DFT results

The (100) surface of InGaAl2P4 [I-42m] (11.1 Å thin film) was studied in hybrid DFT (HSE06), where its surface energy equals 1.2 J/m2.